Computed values

According to r²SCAN on r²SCAN+rVV10 geometries, a C atom (in C9H21O3Ti; bonded to 3 H and C; one of 6 alike) of the adsorbed product of the step O-H* + Ti(OiPr)4 → O-Ti(OiPr)3* + iPrOH on amorphous HfO2 with 6.7 OH per nm² (coverage 0.84 per nm²) (remark: one small patch, and a learned potential made the glass; the product may have lower forms) has a ground-state QTAIM charge of C of 0.04 e, a final-state Bader charge of C, including the core-hole charge of -1.11 e, an adsorbate's uptake of Bader electrons in response to core ionisation (overstates the charge transfer) of 0.13 and an initial-state ΔBE(C 1s) range across like atoms (max − min) of 0.35 eV.
According to r²SCAN on r²SCAN+rVV10 geometries, a C atom (in a molecule with no bond to the surface; bonded to 2 H, O and C) of intact adsorbed SiMe3(OEt) on Si(100)(2×1) with 0.5 ML OH and 0.5 ML H paired on each dimer, with OH confined to one side of the row (coverage 0.85 per nm²) (remark: the surface is metastable, as it has a lower form) has a ground-state QTAIM charge of C of 0.52 e, a final-state Bader charge of C, including the core-hole charge of -0.56 e and an adsorbate's uptake of Bader electrons in response to core ionisation (overstates the charge transfer) of 0.07.
At the r²SCAN on r²SCAN+rVV10 geometries level, a C atom (bonded to H, 2 C and Hf; one of 10 alike) of intact adsorbed HfCp2Cl2 on Mo(110) with half a monolayer of O adsorbed at three-fold hollows in a (2×1) pattern (coverage 0.89 per nm²) (remark: the hole is probably overscreened in this small cell) shows a final-state Bader charge of C, including the core-hole charge of -1.30 e and an adsorbate's uptake of Bader electrons in response to core ionisation (overstates the charge transfer) of 0.61.
At the r²SCAN on r²SCAN+rVV10 geometries level, a C atom (bonded to O and 2 Co) of intact adsorbed dicobalt hexacarbonyl tert-butylacetylene on bare Ge(100), with buckled dimers (p(2×2)) (coverage 0.78 per nm²) (remark: partly dissociated, with a bond stretched by over 18%) shows a ground-state QTAIM charge of C of 0.89 e.
At the r²SCAN on r²SCAN+rVV10 geometries level, a C atom (in C2H5S; bonded to 3 H and C) of reacted EtSH (split into C2H5S (on Zr) and H (on O)) on clean monoclinic ZrO2(001) slab (coverage 0.93 per nm²) (remark: the surface is metastable, as it has a lower form; other products may be lower) shows a ground-state QTAIM charge of C of 0.07 e, a final-state Bader charge of C, including the core-hole charge of -1.07 e and an adsorbate's uptake of Bader electrons in response to core ionisation (overstates the charge transfer) of 0.17.
At the r²SCAN on r²SCAN+rVV10 geometries level, a C atom (in a molecule with no bond to the surface; bonded to 3 H and N) of intact adsorbed MeNH2 on α-cristobalite SiO2(101) with 4.9 single silanols per nm² (coverage 0.61 per nm²) shows a ground-state QTAIM charge of C of 0.28 e, a final-state Bader charge of C, including the core-hole charge of -0.76 e and an adsorbate's uptake of Bader electrons in response to core ionisation (overstates the charge transfer) of 0.08.
At the r²SCAN on r²SCAN+rVV10 geometries level, a C atom (in C9H24HfN3; bonded to 3 H and N; one of 3 alike) of the adsorbed product of the step O-H* + Hf(NEtMe)4 → O-Hf(NEtMe)3* + HNEtMe on hydroxylated α-Al2O3(0001), with 15.3 bridging OH per nm² (coverage 0.73 per nm²) (remark: the product may have lower forms) shows a ground-state QTAIM charge of C of 0.34 e and an initial-state ΔBE(C 1s) range across like atoms (max − min) of 0.38 eV.
At the r²SCAN on r²SCAN+rVV10 geometries level, a C atom (bonded to 3 H and C; one of 4 alike) of intact adsorbed (di-sec-butylamino)silane on Cu(111) (clean surface) (coverage 1.14 per nm²) (remark: the hole is probably overscreened in this small cell) shows a final-state Bader charge of C, including the core-hole charge of -1.10 e and an adsorbate's uptake of Bader electrons in response to core ionisation (overstates the charge transfer) of 0.47.